Computed values

Within r²SCAN, AlAu₃La₂ (Pmm2, #25) is found to have a mean Bader charge (La) of 1.60 e, a mean Bader charge (Au) of -1.40 e and a mean Bader charge (Al) of 0.99 e.

Ni₂P₂YZr (P6₃/mmc, #194) was studied in r²SCAN, where its interband ε2 (0.5 eV) equals 4.3, its interband ε2 (0.75 eV) equals 21, its interband ε2 (1 eV) equals 27, its interband ε2 (1.25 eV) equals 19, its interband ε2 (1.5 eV) equals 12 and its interband ε2 (2 eV) equals 13.

Within r²SCAN, Sc4Mg3Pt (P4/mmm) is found to have a width of hyperbolic range of 0.00 eV and a mean interband ε2 from 800 to 2500 nm of 29.

monoclinic Nb6C5 (C2/m) was studied in r²SCAN, where its elastic constant (C46) equals 26.6 GPa.